Calculations on the (110) surface of ordered Sn₀.₅Ge₀.₅Sb in #122 (5.7 Å film) with PBEsol (remark: doubtful) yield a density of electronic states g(E) within roughly 0.2 eV on either side of the Fermi level of 0.259 states/eV per atom. Calculations on In in #194 with SCAN yield a density of electronic states g(E) within roughly 0.2 eV on either side of the Fermi level of 0.449 states/eV per atom and a mean magnitude of the group velocity on the Fermi surface of 14.36 10⁵ m/s. With PBE+D3(BJ), we obtain for an ultrathin sheet of HfPtSe₂Te₂ in #6 (1 layer) (remark: doubtful) a density of electronic states g(E) within roughly 0.2 eV on either side of the Fermi level of 0.227 states/eV per atom. With PBE, we obtain for the (100) surface of RuIrNiSi6 in Imm2 (3.9 Å film) a density of electronic states g(E) within roughly 0.2 eV on either side of the Fermi level of 0.427 states/eV per atom. Calculations on a (001) film of NbC (about 11 Å thick) with PBE yield a density of electronic states g(E) within roughly 0.2 eV on either side of the Fermi level of 0.375 states/eV per atom. Calculations on an ultrathin sheet of TaMoSe₄ in #8 (1 layer) with PBE+D3(BJ) yield a density of electronic states g(E) within roughly 0.2 eV on either side of the Fermi level of 0.614 states/eV per atom. Calculations on the (110) surface of β-LiAg in #221 (9.0 Å film) with LDA (remark: doubtful) yield a density of electronic states g(E) within roughly 0.2 eV on either side of the Fermi level of 0.319 states/eV per atom. Calculations on the (110) surface of Fe₅PtNi₄ in #47 (4.2 Å film) with PBE yield a density of electronic states g(E) within roughly 0.2 eV on either side of the Fermi level of 1.065 states/eV per atom, a spin polarization near the Fermi level of -68.62 % and a maximum site-projected spin moment of 2.877 μ_B.